Calculations on tetragonal ZrCoRuSi2 (No. 119) with r2SCAN meta-GGA yield an average atomic basin volume of zirconium from Bader analysis of 13.9 Å3, an average atomic basin volume of cobalt from Bader analysis of 12.9 Å3, an average atomic basin volume of ruthenium from Bader analysis of 19.0 Å3 and an average atomic basin volume of silicon from Bader analysis of 13.2 Å3.

Calculations on orthorhombic Co3RhGa4 (No. 47) with r2SCAN meta-GGA yield a heat of formation of -0.31 eV/atom.